Calculated properties

Hg₄MgS₅ (space group I4̄m2) by MACE-MPA-0 (machine-learned potential) -> elastic tensor component C44 24.62 GPa
K2S (space group Fm-3m), (111) surface, 12.9 Å film by PW91 -> E_vac − E_VBM 3.3 eV
NiVSi (space group F4̄3m), (110) surface, film thickness 7.8 Å by PBE -> E_vac − E_VBM 4.8 eV
ZrGeO₄ (zirconium germanate) (space group Cmmm), (010) surface, film thickness 13.4 Å by rigid-ion Morse (force field) -> surface formation energy 2.1 J/m2
IrO2 (space group P42/mnm), (001) surface, 4.7 Å film by PBEsol -> mean nearest-neighbour distance 1.905 Å, slab thickness d between the centres of the outermost atoms 3.097 Å, minimum distance between any two atoms 1.880 Å
α-PbF2 (space group Pnma), In substituting for Pb, 12.5% In by r2SCAN -> total spin magnetic moment of the cell 1 Bohr magnetons, maximum local spin moment 0.471 Bohr magnetons
TaHfSi₂ (space group R3̄m), (112̄0) surface, film thickness 3.7 Å by PBEsol -> surface formation energy 2.0 J/m2
AlGaLi₂O₄ (space group C2/m), (010) surface, film thickness 7.1 Å by PBE+D3 -> E_vac − E_CBM 3.1 eV
CuSe₂ (copper diselenide) (space group Pa3̄), (110) surface, film thickness 4.4 Å by PBE -> E_vac − E_CBM 5.1 eV
VWS₂Se₂ (space group P6̄m2), bismuth replacing selenium, substituted fraction x = 1/8 by PBE+D3(BJ) (remark: doubtful) -> total spin magnetic moment of the cell 0.545 Bohr magnetons
BiSbSe₂Te (space group R3m) by PET-OMAD-S+D3(BJ) (machine-learned potential) -> lowest zone-center optical phonon frequency (negative if imaginary) 53.34 1/cm
ZnAgLi₆ (space group R3̄m), (101̄0) surface, film thickness 6.5 Å by r2SCAN (remark: doubtful: it includes the strain energy of another functional's geometry) -> surface formation energy 0.7 J/m2
Pb₄Pd (space group Ccce) by PBEsol -> average volume per atom 27 Å^3/atom
AuNa₃S₂ (space group R3̄c), neutral interstitial lithium, 24 atoms per supercell, pure elements as reference by PBE (remark: doubtful: it includes the strain energy of another functional's geometry) -> E_form 0.9 eV
BiY₂O₂ (space group I4/mmm), fluorine replacing oxygen, 1 in every 10, with -0.75% equibiaxial strain parallel to (001) in the ordered crystal's frame by PBEsol -> substitutional energy 0.1 eV
Pd6GeSi2 (space group P-62m), (10-10) surface, 17.0 Å film by r2SCAN -> WF 4.7 eV
rock-salt lead telluride by PBE -> formation energy -0.4 eV atom⁻¹ [measured: formation enthalpy = -70.3 kJ/mol]
Cd₃ZnBa₄O₄Se₄ (space group Pm) by PBE -> theoretical density 5.602 g cm⁻³, mean nearest-neighbour distance 2.389 Å, length of lattice vector a 7.206 Å, unit-cell parameter b 3.909 Å, c-axis lattice parameter 14.07 Å, ∠(a, c) of the conventional cell 95.20 °
SnSi₂Ge₃ (space group I4̄m2), (100) surface, 8.1 Å thick hydrogen-passivated film by LDA -> E_vac − E_CBM 3.3 eV
Al₅InAs₆ (space group P1), tin replacing aluminum (site 4 of 5), substituted fraction x = 1/10 by r2SCAN -> length of lattice vector a 4.098 Å, unit-cell parameter b 6.717 Å, c-axis lattice parameter 10.79 Å, mean dopant-site bond length (CN = 4) 2.665 Å, lattice volume change on a per-atom basis 2.561 %
IrRhO₄ (space group Cmmm), neutral oxygen self-interstitial, 24 atoms per supercell, pure elements as reference by r2SCAN (remark: doubtful: it includes the strain energy of another functional's geometry) -> E_form 3.5 eV
IrPt, (010) film, about 8 Å thick, with Ni for the outermost Ir by PBEsol -> mean nearest-neighbour distance 2.554 Å, thickness between the outermost atoms 5.617 Å, nearest-neighbor distance between a substituted site and the rest of the film 2.526 Å
Zn₂Cd₂S₃Se (space group Cm), gallium replacing cadmium (next to 4 S), substituted fraction x = 1/8 by PBEsol -> length of lattice vector a 14.87 Å, unit-cell parameter b 3.974 Å, c-axis lattice parameter 6.891 Å, mean dopant-site bond length (CN = 4) 2.420 Å, lattice volume change on a per-atom basis -0.274 %
In₄S₅Se (space group C2), neutral selenium antisite on the sulfur site (site 1 of 3), 40 atoms per supercell, pure elements as reference by PET-OMat-S (machine-learned potential) -> E_form 0.2 eV